According to LDA, a (11$\bar{2}$0)-oriented wurtzite GaSb surface (space group P6$_3$mc, #186) (film thickness 6.4 Å) has a surface energy of 0.60 J m⁻².
According to PBEsol, a (11$\bar{2}$0)-oriented ordered In$_{0.5}$Ga$_{0.5}$N surface (space group P3m1, #156) (film thickness 8.4 Å) has a surface energy of 1.38 J m⁻².